{"compound": "MgCdTe2", "space_group": "Amm2", "method": "r2SCAN+rVV10", "high-frequency edge of the phonon DOS [cm⁻¹]": 283, "highest long-wavelength LO phonon frequency ωLO [cm⁻¹]": 278, "first moment of the normalized phonon density of states [cm⁻¹]": 128, "Debye temperature from the mean phonon frequency [K]": 245, "width of the largest phonon bandgap [cm⁻¹]": 45, "E_ZPE [meV atom⁻¹]": 23.8}
{"compound": "MnCu3Ac4O12", "space_group": "Im-3m", "method": "r2SCAN+U", "remark": "has imaginary modes; may be too low, without LO-TO splitting", "high-frequency edge of the phonon DOS [cm⁻¹]": 627}